Relaxed structures from a DFT study of these cases:
- an O vacancy with added NH near the interface of orthorhombic Hf0.5Zr0.5O2(100) on amorphous SiO2
- an O vacancy near the interface of orthorhombic Hf0.5Zr0.5O2(100) on amorphous SiO2

They can include metastable forms and reference structures, such as a clean host or a free molecule. Learned potentials proposed many of the starting structures, and made any amorphous part.

A periodic cell (HHf25NO173Si37Zr25, charge +3, net moment 1 μB), relaxed in r2SCAN:
262
Lattice="11.3069 0 0 0.0483 11.343 0 0 0 25.8547" pbc="T T T"
O 2.82 6.001 0.045
O 11.174 10.273 0.029
O 6.739 1.08 0.153
O 4.72 7.784 0.224
O 9.304 1.894 0.298
O 0.328 6.762 0.279
O 7.162 8.817 0.277
O 2.439 10.863 0.337
O 4.855 4.16 0.424
Zr 9.099 4.124 0.938
Hf 1.053 4.953 0.935
Zr 2.432 1.845 0.956
Zr 4.609 5.928 1.228
Zr 11.313 8.591 1.161
Hf 5.903 2.803 1.347
Hf 3.642 9.521 1.332
Zr 6.861 10.726 1.265
Hf 10.478 0.608 1.423
Hf 8.22 7.409 1.379
O 1.946 8.429 1.746
O 8.812 10.727 1.723
O 4.264 1.578 1.799
O 10.909 3.693 1.841
O 6.549 6.228 1.832
O 7.691 3.328 2.426
O 0.956 1.082 2.478
O 2.025 3.413 2.457
O 9.924 7.93 2.538
O 5.368 10.121 2.47
O 3.209 5.595 2.597
O 8.871 5.626 2.578
O 6.513 1.041 2.74
O 4.186 7.944 2.73
O 11.061 10.228 2.675
O 0.704 6.154 2.909
O 5.299 3.989 3.038
O 7.507 8.663 2.989
O 3.041 10.713 3.025
O 9.804 1.607 3.115
Zr 0.268 2.853 3.621
Zr 7.05 5.113 3.632
Zr 2.42 7.319 3.603
Zr 4.673 0.563 3.671
Zr 9.282 9.697 3.706
Hf 7.977 1.822 4.011
Hf 3.436 4.084 3.987
Hf 10.3 6.311 3.994
Hf 5.689 8.585 4.006
Hf 1.25 10.9 3.991
O 3.493 1.988 4.473
O 10.341 4.245 4.514
O 5.845 6.53 4.486
O 1.261 8.798 4.456
O 8.095 11.101 4.527
O 9.586 8.095 5.046
O 0.512 1.29 5.067
O 7.311 3.559 5.062
O 2.77 5.814 5.081
O 5.073 10.347 5.058
O 1.686 3.559 5.238
O 8.479 5.832 5.22
O 6.163 1.301 5.318
O 3.968 8.082 5.297
O 10.738 10.387 5.265
O 4.684 4.246 5.721
O 0.201 6.523 5.702
O 6.98 8.82 5.705
O 2.477 11.08 5.725
O 9.174 2.009 5.771
Zr 2.318 1.807 6.292
Zr 9.121 4.084 6.283
Zr 4.588 6.337 6.276
Zr 0.097 8.626 6.253
Zr 6.864 10.898 6.297
Hf 10.38 0.626 6.618
Hf 5.868 2.885 6.648
Hf 1.374 5.134 6.641
Hf 8.137 7.42 6.58
Hf 3.663 9.677 6.617
O 6.442 6.231 7.124
O 1.949 8.519 7.106
O 4.139 1.755 7.221
O 10.958 3.979 7.185
O 8.698 10.829 7.179
O 9.906 7.958 7.628
O 0.838 1.131 7.665
O 7.634 3.439 7.722
O 3.154 5.649 7.669
O 5.417 10.227 7.684
O 11.068 10.214 7.832
O 2.001 3.385 7.94
O 8.801 5.683 7.851
O 4.298 7.977 7.888
O 6.533 1.152 7.969
O 7.526 8.541 8.348
O 9.77 1.761 8.439
O 5.272 3.938 8.437
O 0.769 6.269 8.354
O 3.059 10.802 8.391
Zr 2.531 7.422 8.846
Zr 0.184 2.869 8.943
Zr 6.956 5.241 8.915
Zr 9.235 9.725 8.875
Zr 4.738 0.615 8.978
Hf 10.214 6.431 9.154
Hf 1.214 10.868 9.175
Hf 7.907 1.959 9.314
Hf 3.475 3.95 9.326
Hf 5.713 8.694 9.3
O 1.257 8.787 9.627
O 5.681 6.595 9.72
O 10.426 4.398 9.888
O 3.508 1.899 10.046
O 8.319 11.307 9.979
O 2.747 5.765 10.221
O 9.633 8.137 10.219
O 0.542 1.225 10.257
O 5.157 10.443 10.293
O 7.313 3.73 10.414
O 8.435 5.989 10.413
O 10.716 10.359 10.363
O 6.21 1.458 10.627
O 1.645 3.472 10.598
O 3.89 8.163 10.599
O 7.048 8.958 10.946
O 0.04 6.574 11.045
O 9.156 2.269 11.126
O 4.656 4.279 11.078
O 2.284 10.825 11.144
Zr 0.201 8.654 11.38
Hf 9.89 0.469 11.539
Zr 9.063 4.322 11.511
Zr 4.466 6.364 11.479
Zr 2.137 1.489 11.642
Hf 1.267 5.164 11.587
Zr 6.746 10.961 11.698
Hf 8.258 7.605 11.844
Hf 5.974 3.034 12.098
O 6.413 6.387 12.16
O 1.816 8.278 12.346
Hf 3.392 9.489 12.322
O 10.948 4.005 12.516
O 8.506 11.067 12.599
O 2.718 5.869 12.832
O 9.899 8.501 12.811
N 0.242 0.639 12.98
O 3.494 0.977 13.031
O 8.861 5.881 13.014
O 11.142 10.553 12.952
O 6.116 1.251 13.139
O 5.195 10.368 13.118
O 7.537 3.849 13.206
O 4.6 7.644 13.249
O 1.905 3.281 13.362
O 4.608 3.398 13.543
O 7.299 8.298 13.541
Si 6.133 7.223 13.597
Si 4.837 0.484 13.83
Si 0.401 3.822 13.928
H 0.354 0.811 13.972
Si 10.316 9.462 14.051
Si 7.885 5.181 14.157
O 2.76 9.825 14.206
O 0.732 5.372 14.33
Si 3.281 3.455 14.401
Si 2.272 6.017 14.432
O 6.549 6.014 14.632
O 11.075 2.707 14.837
O 0.286 8.831 14.764
O 3.143 4.883 15.158
O 2.357 7.389 15.21
Si 1.857 8.942 15.189
O 9.191 9.744 15.15
O 4.816 0.655 15.449
O 2.923 2.33 15.501
O 8.799 4.997 15.468
O 0.347 0.337 15.98
Si 11.066 1.827 16.217
Si 4.16 1.813 16.421
O 9.505 7.42 16.381
O 5.103 3.143 16.542
O 9.517 1.659 16.594
Si 9.191 9.005 16.634
Si 9.429 5.837 16.731
O 1.762 9.565 16.691
O 10.833 5.089 17.061
Si 0.543 10.522 17.166
O 0.585 2.7 17.282
O 7.528 3.154 17.35
O 7.77 9.196 17.413
O 10.447 9.716 17.391
Si 6.053 3.628 17.768
O 3.708 1.404 17.92
Si 8.721 2.237 17.883
Si 11.126 3.871 18.114
O 6.086 5.212 18.131
O 8.627 5.649 18.093
O 0.868 11.33 18.521
O 8.115 0.99 18.685
O 9.786 3.156 18.707
Si 7.066 8.971 18.895
Si 7.323 5.866 18.996
O 5.576 2.802 19.07
O 5.456 9.135 19.181
O 0.789 4.364 19.266
O 7.294 7.435 19.291
Si 4.281 1.888 19.386
O 1.366 6.949 19.679
O 7.807 10.001 19.892
Si 8.459 0.104 19.99
Si 0.324 10.964 20.01
O 10.082 11.284 20.119
O 4.755 0.585 20.183
O 0.551 9.387 20.17
Si 1.183 5.476 20.333
O 3.311 2.702 20.415
O 7.467 5.096 20.402
O 3.096 8.818 20.471
Si 1.586 8.258 20.618
Si 4.709 8.864 20.617
O 2.582 5.114 21.027
O 1.026 0.481 21.133
O 5.072 4.443 21.223
O 7.964 0.923 21.263
O 5.21 7.491 21.325
Si 3.577 3.94 21.463
O 0.05 5.567 21.498
Si 6.592 4.662 21.687
O 5.121 9.977 21.726
Si 4.723 0.201 21.759
O 1.145 7.856 22.145
O 7.219 3.302 22.266
O 3.286 0.428 22.406
Si 7.246 1.707 22.438
Si 1.714 0.667 22.563
O 5.76 1.101 22.611
O 6.537 5.829 22.824
Si 0.387 6.532 22.751
Si 5.463 7.038 22.854
O 3.432 3.66 23.066
O 1.417 2.138 23.178
O 4.055 6.594 23.536
O 1.532 5.875 23.699
O 10.384 6.747 23.66
O 1.231 10.923 23.664
O 8.124 1.442 23.781
O 6.04 8.247 23.787
Si 2.537 2.846 24.144
Si 2.724 6.678 24.433
O 2.308 8.247 24.836
O 3.333 1.732 24.997
Si 10.17 6.441 25.249
Si 1.127 11.098 25.248
Si 7.936 1.922 25.278
Si 5.763 8.732 25.281
O 1.886 3.571 25.513
O 10.663 4.781 25.518
O 7.424 3.419 25.649
O 5.164 10.184 25.714
O 0.605 1.222 25.8
O 8.627 5.905 25.812
O 9.675 7.997 25.844

A periodic cell (HHf25NO173Si37Zr25, charge +1, net moment 1 μB), relaxed in r2SCAN:
262
Lattice="11.3069 0 0 0.0483 11.343 0 0 0 25.8547" pbc="T T T"
O 11.175 10.275 0.024
O 6.724 1.071 0.143
O 2.863 6.013 0.131
O 4.936 7.662 0.222
O 9.3 1.877 0.272
O 0.337 6.779 0.297
O 7.257 8.843 0.258
O 4.871 4.115 0.387
O 2.433 10.923 0.36
Zr 2.418 1.838 0.941
Zr 9.11 4.116 0.925
Hf 1.089 4.974 0.923
Hf 3.549 9.307 1.045
Zr 11.29 8.605 1.171
Hf 5.909 2.777 1.338
Zr 4.635 5.843 1.266
Zr 6.829 10.701 1.257
Hf 10.462 0.608 1.421
Hf 8.226 7.396 1.388
O 8.794 10.736 1.733
O 4.251 1.593 1.768
O 10.915 3.689 1.814
O 6.587 6.194 1.843
O 1.857 8.443 1.867
O 7.686 3.32 2.411
O 2.026 3.41 2.434
O 5.321 10.086 2.396
O 0.933 1.089 2.454
O 9.911 7.925 2.547
O 3.203 5.585 2.639
O 8.892 5.608 2.576
O 6.486 1.024 2.729
O 4.157 7.92 2.653
O 11.038 10.233 2.676
O 0.698 6.127 2.926
O 5.287 4.023 2.995
O 7.486 8.662 2.968
O 3.009 10.726 3.016
O 9.787 1.619 3.1
Zr 4.6 0.511 3.603
Zr 0.262 2.855 3.6
Zr 7.055 5.115 3.63
Zr 2.417 7.328 3.6
Zr 9.265 9.697 3.704
Hf 5.647 8.59 3.947
Hf 7.952 1.813 3.998
Hf 3.428 4.081 3.998
Hf 10.303 6.303 4
Hf 1.256 10.886 3.967
O 3.489 1.987 4.448
O 10.33 4.241 4.507
O 5.822 6.529 4.463
O 1.246 8.798 4.492
O 8.088 11.101 4.513
O 0.508 1.285 5.032
O 7.3 3.555 5.049
O 9.572 8.094 5.049
O 5.063 10.338 5.021
O 2.755 5.813 5.106
O 1.675 3.561 5.224
O 8.465 5.833 5.221
O 6.174 1.296 5.316
O 3.947 8.083 5.266
O 10.711 10.386 5.262
O 4.689 4.252 5.709
O 0.182 6.524 5.715
O 6.962 8.812 5.672
O 2.473 11.083 5.714
O 9.167 2.014 5.753
Zr 2.314 1.806 6.268
Zr 9.114 4.083 6.28
Zr 4.576 6.343 6.268
Zr 0.075 8.637 6.255
Zr 6.849 10.891 6.274
Hf 10.372 0.63 6.593
Hf 5.878 2.876 6.634
Hf 1.37 5.14 6.642
Hf 8.12 7.433 6.577
Hf 3.653 9.682 6.601
O 6.43 6.243 7.123
O 1.931 8.543 7.119
O 4.141 1.761 7.181
O 10.947 3.984 7.173
O 8.684 10.835 7.157
O 0.827 1.139 7.616
O 9.886 7.969 7.638
O 5.401 10.234 7.647
O 7.638 3.439 7.718
O 3.149 5.659 7.674
O 11.053 10.228 7.827
O 1.997 3.395 7.917
O 8.791 5.691 7.854
O 4.276 7.987 7.887
O 6.528 1.165 7.961
O 7.505 8.563 8.34
O 9.765 1.755 8.426
O 5.28 3.957 8.417
O 0.756 6.282 8.354
O 3.052 10.816 8.374
Zr 0.183 2.867 8.925
Zr 6.956 5.234 8.911
Zr 2.494 7.463 8.858
Zr 9.215 9.765 8.875
Zr 4.735 0.636 8.951
Hf 10.197 6.466 9.164
Hf 1.212 10.875 9.164
Hf 7.92 1.928 9.329
Hf 3.48 3.986 9.29
Hf 5.701 8.698 9.298
O 5.684 6.601 9.731
O 1.226 8.816 9.663
O 10.444 4.407 9.896
O 8.239 11.276 9.949
O 3.538 1.962 9.96
O 0.612 1.247 10.174
O 2.754 5.799 10.206
O 9.574 8.18 10.235
O 5.146 10.455 10.246
O 7.325 3.716 10.418
O 8.439 5.97 10.415
O 10.693 10.428 10.357
O 6.192 1.466 10.623
O 1.649 3.511 10.568
O 3.872 8.181 10.618
O 11.324 6.617 11.005
O 6.982 8.928 10.981
O 9.191 2.24 11.136
O 4.634 4.281 11.071
O 2.286 10.884 11.16
Zr 0.094 8.724 11.433
Zr 9.089 4.285 11.512
Hf 1.246 5.218 11.53
Zr 4.445 6.369 11.484
Zr 2.163 1.595 11.603
Hf 9.961 0.447 11.69
Zr 6.715 10.958 11.677
Hf 8.203 7.548 11.85
Hf 5.979 3.037 12.084
O 6.383 6.298 12.183
O 1.749 8.318 12.342
Hf 3.311 9.514 12.309
O 10.987 4.129 12.55
O 8.441 11.092 12.588
N 0.338 1.237 12.81
O 2.642 5.939 12.821
O 9.863 8.177 12.885
O 10.935 10.316 12.94
O 3.481 1.068 13.027
O 8.817 5.796 13.013
O 6.093 1.251 13.131
O 5.123 10.383 13.097
O 7.553 3.758 13.239
O 4.584 7.57 13.288
O 1.968 3.416 13.364
O 4.666 3.453 13.559
Si 6.109 7.13 13.626
O 7.257 8.219 13.562
Si 4.799 0.506 13.806
H 0.489 0.904 13.76
Si 0.459 3.903 13.948
Si 10.277 9.278 14.023
Si 7.884 5.1 14.176
O 2.687 9.869 14.203
Si 3.331 3.549 14.394
Si 2.288 6.083 14.449
O 0.765 5.41 14.487
O 6.546 5.926 14.661
O 11.102 2.796 14.847
O 0.247 8.737 14.833
O 3.249 4.99 15.133
O 9.133 9.603 15.111
O 2.403 7.449 15.239
Si 1.813 8.969 15.2
O 4.768 0.67 15.432
O 2.937 2.435 15.501
O 8.813 4.961 15.493
O 0.347 0.375 15.927
Si 11.096 1.87 16.183
Si 4.141 1.836 16.407
O 9.504 7.376 16.47
O 9.542 1.705 16.558
O 5.132 3.124 16.575
Si 9.163 8.966 16.621
O 1.716 9.619 16.701
Si 9.43 5.788 16.769
O 10.837 5.068 17.138
Si 0.479 10.577 17.126
O 0.611 2.707 17.29
O 7.543 3.093 17.422
O 7.742 9.155 17.415
O 10.385 9.762 17.352
Si 6.067 3.565 17.822
O 3.665 1.411 17.899
Si 8.768 2.187 17.891
O 8.611 5.562 18.119
Si 11.144 3.837 18.165
O 6.081 5.141 18.217
O 0.671 0.107 18.47
O 8.233 0.883 18.655
O 9.816 3.089 18.75
Si 7.062 8.917 18.899
Si 7.334 5.812 19.043
O 5.583 2.698 19.095
O 5.453 9.053 19.191
O 7.322 7.388 19.302
Si 4.245 1.835 19.379
O 0.762 4.313 19.366
O 1.329 6.899 19.68
O 0.666 9.4 19.922
O 7.783 9.955 19.902
Si 8.48 0.034 20.004
Si 0.324 10.961 19.968
O 4.664 0.499 20.154
O 10.08 11.145 20.257
O 3.305 2.672 20.418
Si 1.216 5.447 20.391
O 7.504 5.076 20.463
Si 1.569 8.249 20.548
O 3.115 8.715 20.481
Si 4.721 8.785 20.636
O 2.676 5.128 20.968
O 1.057 0.435 21.103
O 7.948 0.914 21.221
O 5.117 4.356 21.218
O 5.246 7.428 21.354
Si 3.603 3.918 21.453
O 0.196 5.543 21.648
Si 4.698 0.144 21.74
Si 6.612 4.618 21.73
O 5.121 9.927 21.721
O 0.984 8.002 22.047
O 7.251 3.26 22.299
O 3.279 0.373 22.419
Si 7.24 1.662 22.428
O 5.743 1.074 22.549
Si 1.709 0.645 22.553
Si 0.429 6.664 22.802
O 6.516 5.759 22.877
Si 5.489 7.014 22.904
O 3.409 3.679 23.049
O 1.423 2.133 23.13
O 4.098 6.691 23.648
O 10.381 6.779 23.666
O 1.199 10.928 23.658
O 8.099 1.365 23.775
O 1.61 6.27 23.816
O 6.193 8.217 23.754
Si 2.523 2.849 24.125
Si 2.825 6.964 24.643
O 3.315 1.731 24.965
O 2.659 8.491 25.151
Si 5.88 8.683 25.248
Si 1.126 11.105 25.246
Si 7.927 1.897 25.265
Si 10.183 6.445 25.254
O 1.87 3.585 25.474
O 10.682 4.796 25.503
O 7.437 3.403 25.618
O 5.207 10.111 25.623
O 0.585 1.232 25.775
O 8.636 5.898 25.808
O 9.677 7.989 25.848

A periodic cell (HHf25NO173Si37Zr25, charge +3, net moment 1 μB), relaxed in r2SCAN:
262
Lattice="11.3069 0 0 0.0483 11.343 0 0 0 25.8547" pbc="T T T"
O 11.176 10.27 0.037
O 2.861 6.002 0.135
O 6.728 1.049 0.152
O 4.943 7.646 0.201
O 9.299 1.857 0.287
O 0.33 6.758 0.302
O 7.258 8.827 0.25
O 4.86 4.082 0.411
O 2.44 10.906 0.377
Zr 2.431 1.825 0.935
Zr 9.113 4.093 0.921
Hf 1.085 4.953 0.91
Hf 3.545 9.262 0.998
Zr 4.635 5.83 1.246
Zr 11.283 8.588 1.162
Hf 5.917 2.749 1.346
Zr 6.825 10.678 1.257
Hf 10.463 0.589 1.429
Hf 8.224 7.376 1.373
O 8.794 10.716 1.749
O 4.253 1.57 1.795
O 10.918 3.67 1.832
O 6.585 6.167 1.845
O 1.853 8.43 1.871
O 7.693 3.298 2.426
O 5.318 10.081 2.411
O 0.93 1.07 2.488
O 2.034 3.387 2.453
O 9.906 7.905 2.541
O 3.223 5.568 2.647
O 8.895 5.583 2.576
O 4.166 7.901 2.628
O 6.497 1.002 2.744
O 11.038 10.21 2.692
O 0.706 6.109 2.936
O 5.294 3.979 3.025
O 7.481 8.645 2.969
O 9.791 1.594 3.127
O 3.004 10.714 3.078
Zr 4.597 0.493 3.605
Zr 0.267 2.827 3.598
Zr 7.053 5.086 3.613
Zr 2.421 7.313 3.573
Zr 9.259 9.676 3.692
Hf 5.637 8.58 3.928
Hf 7.954 1.787 4.001
Hf 3.426 4.054 3.989
Hf 10.302 6.282 3.981
Hf 1.245 10.869 3.983
O 3.486 1.958 4.5
O 10.33 4.213 4.526
O 5.818 6.512 4.464
O 1.237 8.768 4.5
O 8.088 11.076 4.54
O 9.576 8.066 5.041
O 5.06 10.319 5.046
O 0.5 1.269 5.095
O 7.305 3.526 5.063
O 2.751 5.791 5.111
O 1.67 3.538 5.236
O 8.456 5.807 5.207
O 3.936 8.069 5.244
O 6.167 1.27 5.336
O 10.702 10.363 5.293
O 4.686 4.229 5.721
O 0.163 6.485 5.733
O 6.957 8.794 5.675
O 9.162 1.976 5.798
O 2.441 11.055 5.768
Zr 4.582 6.325 6.224
Zr 0.089 8.6 6.238
Zr 2.307 1.782 6.277
Zr 9.117 4.057 6.251
Zr 6.854 10.862 6.266
Hf 8.119 7.404 6.534
Hf 10.375 0.596 6.622
Hf 5.864 2.856 6.622
Hf 1.373 5.111 6.627
Hf 3.649 9.655 6.59
O 6.425 6.219 7.113
O 1.945 8.479 7.112
O 4.13 1.741 7.232
O 10.943 3.951 7.208
O 8.687 10.801 7.197
O 9.881 7.939 7.623
O 0.825 1.112 7.734
O 7.627 3.426 7.722
O 3.165 5.617 7.683
O 5.398 10.212 7.678
O 8.785 5.661 7.83
O 1.995 3.366 7.922
O 4.302 7.959 7.865
O 11.07 10.186 7.868
O 6.524 1.131 7.982
O 7.511 8.526 8.332
O 5.284 3.925 8.435
O 0.769 6.249 8.37
O 3.043 10.772 8.403
O 9.755 1.73 8.498
Zr 2.54 7.408 8.819
Zr 9.234 9.673 8.843
Zr 4.723 0.59 8.949
Zr 0.169 2.853 8.931
Zr 6.939 5.247 8.887
Hf 10.195 6.382 9.112
Hf 1.213 10.861 9.215
Hf 7.861 1.997 9.288
Hf 3.476 3.982 9.262
Hf 5.707 8.689 9.278
O 5.659 6.593 9.721
O 1.296 8.782 9.653
O 10.393 4.373 9.878
O 3.518 1.904 10.02
O 8.341 11.309 9.985
O 2.749 5.764 10.219
O 9.633 8.088 10.196
O 5.156 10.43 10.297
O 0.47 1.217 10.409
O 7.286 3.754 10.416
O 8.414 5.997 10.406
O 10.741 10.297 10.42
O 1.652 3.456 10.543
O 6.211 1.456 10.636
O 3.875 8.157 10.62
O 7.063 8.975 10.914
O 9.095 2.3 11.147
O 4.629 4.273 11.076
O 11.328 6.513 11.059
O 2.368 10.878 11.134
Zr 0.182 8.537 11.334
Hf 9.769 0.478 11.371
Zr 9.051 4.356 11.507
Zr 4.468 6.356 11.479
Zr 2.219 1.547 11.585
Hf 1.29 5.119 11.565
Zr 6.707 10.969 11.709
Hf 8.257 7.642 11.831
Hf 5.987 3.064 12.096
O 6.417 6.423 12.159
Hf 3.41 9.486 12.313
O 1.76 8.397 12.407
O 10.951 4 12.491
O 8.483 11.067 12.585
O 9.889 8.753 12.75
O 2.653 5.957 12.817
O 3.508 1.085 13.046
O 8.885 5.948 13.015
O 5.167 10.426 13.121
O 6.122 1.292 13.155
O 7.555 3.91 13.198
O 10.863 11.187 13.205
N 0.743 0.425 13.299
O 1.943 3.378 13.311
O 4.597 7.669 13.254
O 7.29 8.355 13.512
O 4.653 3.499 13.559
Si 6.138 7.262 13.593
Si 4.831 0.547 13.844
Si 0.408 3.819 13.901
Si 10.206 9.688 14.039
H 1.14 0.167 14.21
Si 7.913 5.234 14.16
O 2.812 9.882 14.236
Si 3.307 3.551 14.388
O 0.69 5.359 14.361
Si 2.199 6.069 14.42
O 6.582 6.075 14.637
O 0.277 9.169 14.64
O 11.108 2.643 14.745
O 3.145 4.986 15.131
O 2.184 7.455 15.172
Si 1.819 9.038 15.172
O 9.096 9.787 15.176
O 4.795 0.715 15.458
O 2.924 2.421 15.475
O 8.83 5.027 15.464
O 0.353 0.366 16.002
Si 11.07 1.861 16.181
Si 4.136 1.88 16.423
O 9.524 7.453 16.364
O 9.514 1.72 16.536
O 5.086 3.199 16.563
Si 9.155 9.021 16.647
Si 9.439 5.872 16.741
O 1.71 9.588 16.699
O 10.843 5.147 17.102
O 0.581 2.77 17.223
Si 0.505 10.56 17.192
O 7.518 3.157 17.358
O 7.738 9.158 17.433
O 10.404 9.758 17.385
Si 6.05 3.631 17.801
O 3.662 1.445 17.904
Si 8.731 2.245 17.857
Si 11.131 3.9 18.124
O 8.604 5.681 18.078
O 6.082 5.207 18.191
O 0.747 0.08 18.518
O 8.181 0.959 18.635
O 9.79 3.163 18.685
Si 7.044 8.951 18.925
Si 7.332 5.865 19.037
O 5.578 2.754 19.068
O 5.432 9.083 19.184
O 0.762 4.346 19.322
Si 4.258 1.873 19.383
O 7.312 7.43 19.358
O 1.325 6.922 19.68
O 7.763 10.021 19.89
Si 8.453 0.104 19.98
O 0.573 9.393 19.995
Si 0.306 10.969 20.005
O 4.702 0.544 20.153
O 10.062 11.236 20.184
O 3.305 2.692 20.417
O 7.506 5.07 20.425
Si 1.213 5.462 20.375
O 3.075 8.785 20.455
Si 1.547 8.264 20.566
Si 4.683 8.82 20.625
O 2.666 5.138 20.967
O 1.027 0.437 21.143
O 7.946 0.974 21.21
O 5.115 4.376 21.214
O 5.179 7.45 21.338
Si 3.602 3.936 21.453
O 0.184 5.538 21.627
Si 4.707 0.173 21.737
Si 6.617 4.639 21.708
O 5.105 9.95 21.712
O 1.02 7.977 22.079
O 7.247 3.294 22.316
O 3.284 0.408 22.407
Si 7.24 1.695 22.431
Si 1.714 0.649 22.572
O 5.749 1.091 22.563
O 6.527 5.802 22.834
Si 0.43 6.636 22.798
Si 5.47 7.029 22.875
O 3.411 3.684 23.051
O 1.421 2.131 23.161
O 4.097 6.673 23.644
O 10.382 6.753 23.665
O 6.173 8.235 23.727
O 1.226 10.919 23.677
O 8.104 1.378 23.774
O 1.599 6.218 23.825
Si 2.537 2.848 24.127
Si 2.817 6.931 24.626
O 3.331 1.73 24.977
O 2.648 8.461 25.143
Si 10.181 6.425 25.247
Si 5.885 8.675 25.229
Si 7.928 1.88 25.269
Si 1.133 11.095 25.258
O 1.881 3.572 25.486
O 10.681 4.771 25.509
O 7.434 3.383 25.64
O 5.207 10.096 25.631
O 0.594 1.219 25.803
O 8.637 5.877 25.809
O 9.675 7.972 25.843
